Simulation summary

Compound, Space group, System, Method, Remark, Result
TaW3S2Se6, Pmm2, "chlorine substitutional on selenium (site 1 of 3), 1 out of 12", r2SCAN+rVV10, -, unit-cell parameter a 3.295 angstrom; b lattice parameter 12.62 angstrom; lattice parameter c 5.711 angstrom; avg. dopant–NN distance (3 neighbors) 2.477 angstrom; per-atom volume change ΔV/V_0 -2.612 %
TiS3, -, "neutral titanium-on-sulfur antisite (4-fold site) in a sheet, 32-atom supercell", GGA-PBEsol, doubtful, vacuum work function 5.84 eV
Mg3TiRh4, R-3m, -, BLYP, -, average DOS within approximately ±0.4 eV of the Fermi level 0.400 states/eV per atom
Hf4CuSi, P4/mcc, "neutral Hf vacancy, 24-atom cell", r²SCAN, -, average DOS within approximately ±0.4 eV of the Fermi level 0.894 states/eV per atom
VNbO4(100), Cmm2, 13.1 Å thick film, GAM, doubtful, vacuum work function 4.53 eV
Co3CuAl4, P4/mmm, "Ge substituting for Al (13-fold site), 1 in 16", r²SCAN, "doubtful: the cells may be in different spin or electronic states, so their differences needn't come from the stated change", unit-cell parameter a 2.858 angstrom; lattice parameter c 11.54 angstrom; avg. dopant–NN distance (13 neighbors) 2.635 angstrom; per-atom volume change ΔV/V_0 1.156 %
Ag5Te2Se(010), C2/c, 13.4 Å thick film, GGA-PBEsol, -, vacuum work function 5.12 eV
Sr3Au2Sn4, C2/m, -, optB88-vdW, -, ΔE_f -0.63 eV atom⁻¹
C40 TaGe2(0001), -, 6.7 Å thick film, GGA-PBEsol, -, average DOS within approximately ±0.2 eV of the Fermi level 0.948 states/eV per atom
Sc2CuSe(001), Cmcm, 11.6 Å thick film, HISS, -, calculated band gap 0.00 eV
AgAl8, I4/mmm, -, HSE, doubtful: it includes the strain energy of another functional's geometry, ΔE_f 0.02 eV atom⁻¹
Y3Sc2SiTe5, C2/m, -, MACE-MPA-0 (machine-learned potential), -, transverse elastic wave velocity in the polycrystal 2.476 km/s; Θ_D (elastic) 262.9 K
Te4O9, R-3, "platinum substitutional on tellurium (6-fold site), 1 out of 8", rev-vdW-DF2, -, total spin magnetic moment of the cell 1.999 μ_B; highest spin magnetic moment among all atomic sites 0.528 μ_B
Mg4Pt5Al, P4/mmm, -, HSE, -, average DOS within approximately ±0.4 eV of the Fermi level 0.201 states/eV per atom
ordered InP0.625Sb0.375, Pm, "tellurium substitutional on antimony (site 1 of 3), 1 out of 6", r²SCAN, -, ΔE_sub -0.01 eV
Sc3Ir2Sn, P4/mmm, -, HISS+SOC, -, calculated band gap 0.00 eV